Computed values

compound  symmetry  system  method  remark  result
HfTeH₂  R3m  (112̄0) face, 10.6 Å thin film  r²SCAN  -  surface energy per unit area 0.57 J/m²
Ti₅Te₄  I4/m  cobalt substitutional on titanium (12-fold site), doped with 6.67% cobalt  GGA-PBEsol  -  D(E) averaged from about 0.4 eV below to about 0.4 eV above EF 0.831 states/eV per atom; near-EF spin polarization -7.98 %; total spin magnetic moment of the cell 1.921 μB; largest on-site spin moment 1.444 μB
MoIr₇  Fm3̄m  silver substitutional on iridium (next to 12 Ir), substituted fraction x = 1/28  GGA-PBEsol  doubtful  substitution energy 1.39 eV
MgAu₆Ag  P6̄m2  -  GGA-PBEsol  -  D(E) averaged from about 0.4 eV below to about 0.4 eV above EF 0.308 states/eV per atom
In₂Bi₃Sb  P6̄m2  -  GGA-PBEsol  -  formation energy per atom 0.04 eV/atom
HfPd4Te5Se5  P3m1  neutral Te vacancy (site 3 of 5), 45-atom cell  r2SCAN+rVV10  -  D(E) averaged from about 0.4 eV below to about 0.4 eV above EF 0.396 states/eV per atom
CaNi4Sb2  P42/mnm  (100) surface, 3.8 Å film  HSE  doubtful: it includes the strain energy of another functional's geometry  surface energy per unit area 1.22 J/m²
Hf₂Ru  P4/mmm  (110) face, 9.1 Å thin film  r²SCAN  -  work function Φ 4.15 eV
Hf2RuAl3  R-3m  -  MN15-L  -  D(E) averaged from about 0.4 eV below to about 0.4 eV above EF 0.708 states/eV per atom
Cs2AgGaCl6  Fm-3m  (110) surface, 7.2 Å film  r2SCAN+SOC  doubtful: it includes the strain energy of another functional's geometry  surface energy per unit area 0.21 J/m²
Cs₂NiBrCl₅  I4mm  -  EV93  -  absorption edge at α = 10 μm⁻¹ 1.325 eV; R at 589 nm 5.344 %; index of refraction at 589 nm 1.317; extinction coefficient k at 589 nm 0.444; index of refraction at 193 nm 1.754; extinction coefficient k at 193 nm 0.001
ZrRuSb  F4̄3m  (110) face, 11.1 Å thin film  HISS  doubtful: it includes the strain energy of another functional's geometry  surface energy per unit area 1.43 J/m²
VW  Cmmm  (100) surface, 13.8 Å film  GGA-PBEsol  -  mean NN distance 2.583 Å; distance between the top and bottom atomic planes of the slab 12.02 Å; shortest interatomic contact 2.537 Å
Li₂BaMg₂Si₂  R3̄m  cadmium substitutional on lithium, substituted fraction x = 1/14  HSE  -  substitution energy 0.53 eV
A15 V₃Pd  -  -  r2SCAN+SOC  -  D(E) averaged from about 0.4 eV below to about 0.4 eV above EF 1.270 states/eV per atom
bcc iron  Im3̄m  substitutional vanadium atom, substituted fraction x = 1/32  r2SCAN+rVV10  doubtful  D(E) averaged from about 0.4 eV below to about 0.4 eV above EF 0.706 states/eV per atom; near-EF spin polarization -55.79 %; total spin magnetic moment of the cell 78.01 μB; largest on-site spin moment 2.781 μB
Zr₃C₂  R3̄m  neutral carbon vacancy, 35-atom simulation cell  GGA-PBEsol  -  D(E) averaged from about 0.4 eV below to about 0.4 eV above EF 0.596 states/eV per atom
lead(II) oxide (PbO)  P2₁2₁2₁  (100) face, 7.9 Å thin film  GAM  doubtful: it includes the strain energy of another functional's geometry  surface energy per unit area 0.33 J/m²
CsYMnBr₆  P312  -  GGA-PBEsol  -  VRH shear modulus G 4.99 GPa; aggregate Young's modulus Y (VRH) 13.33 GPa; stiffness matrix element C11 24.92 GPa; stiffness matrix element C12 11.64 GPa; stiffness matrix element C13 10.04 GPa; stiffness matrix element C33 14.21 GPa
D019 MoIr₃  -  (0001) face, 6.6 Å thin film  mBEEF  -  work function Φ 5.56 eV
CaTlInPbBr6  R3  -  SevenNet-0 (machine-learned potential)  -  atomic volume 37.8 Å3/atom
Fe3Co2Ni7  C2  (001) surface, 18.1 Å film  GGA-PBEsol  -  work function Φ 5.20 eV
La₃V₂N₆  I4/mmm  (101) face, 3.8 Å thin film  r²SCAN  -  work function Φ 2.41 eV
TaIrCuNi3  R3m  -  GGA-PBEsol  -  formation energy per atom -0.27 eV/atom